monoclinic zirconium oxide [P2_1/c, No. 14], complex of a substitutional germanium impurity at the zirconium site and a substitutional germanium impurity at the zirconium site, charge +1, spin 1/2, about Ci symmetry, nucleus: Zr with 7 O at 2.04 to 2.29 Å, 4.81 Å from the atom with the most spin, mean of 2 alike by hybrid DFT (HSE06) (remark: the isotropic part is numerically unsure by about 3 MHz; the isotropic part lacks core polarization) -> ⁹¹Zr isotropic hyperfine coupling constant 0.64 MHz